Computed values

compound & space group & system & theory & remark & result \\
\hline
Nb2W3 & C2/m & (110) surface plane, 4.3 Å film & DFT-PBEsol & - & density of states within about 0.2 eV of the Fermi energy 1.034 states/eV per atom \\
ZrMoN2 & P-6m2 & (11-20) surface plane, 5.9 Å film & DFT-PBEsol & - & density of states within about 0.2 eV of the Fermi energy 0.680 states/eV per atom \\
Ti2OS2 & P-6m2 & (11-20) surface plane, 10.0 Å film & DFT-PBE & - & density of states within about 0.2 eV of the Fermi energy 0.310 states/eV per atom \\
Ti2GaSi & - & slab cut parallel to the (010) plane, about 10 Å thick (on the ordered crystal's own axes), with Ge for the outermost Ga & DFT (LDA) & - & density of states within about 0.2 eV of the Fermi energy 0.895 states/eV per atom; DOS spin polarization near EF -1.74 %; maximum site-projected spin moment 0.755 μB \\
β-NiAl & - & (110) surface plane, 10.2 Å film & DFT-r2SCAN & - & density of states within about 0.2 eV of the Fermi energy 0.487 states/eV per atom \\
Ti4AgCu & P4/mmm & - & optB88-vdW & - & density of states within about 0.2 eV of the Fermi energy 0.662 states/eV per atom \\
Au3CuSn4 & C2/m & (100) surface plane, 10.8 Å film & PBE+D3 & - & density of states within about 0.2 eV of the Fermi energy 0.460 states/eV per atom \\
ZrVC2 & R-3m & (11-20) surface plane, 4.7 Å film & DFT-r2SCAN & - & density of states within about 0.2 eV of the Fermi energy 0.470 states/eV per atom \\
face-centered cubic Ti & - & (110) surface plane, 11.5 Å film & DFT-PBE & - & density of states within about 0.2 eV of the Fermi energy 1.557 states/eV per atom \\
HfZrSi2 & P2_1/c & (100) surface plane, 12.2 Å film & DFT-PBE & - & density of states within about 0.2 eV of the Fermi energy 0.465 states/eV per atom \\
NaFeAs & P4/nmm & (100) surface, 9.7 Å film & WC & doubtful & density of states within about 0.2 eV of the Fermi energy 1.003 states/eV per atom \\
L12 AuCu3 & - & - & DFT-PBE & - & density of states within about 0.2 eV of the Fermi energy 0.281 states/eV per atom \\
CrB4 & Immm & (110) surface, 4.9 Å film & DFT-PBE & doubtful & density of states within about 0.2 eV of the Fermi energy 0.510 states/eV per atom \\
B20 MnSi & - & (001) surface plane, 9.0 Å film & DFT-PBEsol & - & density of states within about 0.2 eV of the Fermi energy 0.582 states/eV per atom; DOS spin polarization near EF -35.40 %; maximum site-projected spin moment 2.770 μB \\
AlCu & R-3m & - & DFT (LDA) & - & density of states within about 0.2 eV of the Fermi energy 0.308 states/eV per atom; average Fermi velocity 9.692 10⁵ m/s \\
ScInN2 & - & slab cut parallel to the (11-20) plane, about 8 Å thick ({110} on the underlying cubic axes), with Sb for the outermost N & rev-vdW-DF2 & - & density of states within about 0.2 eV of the Fermi energy 0.331 states/eV per atom \\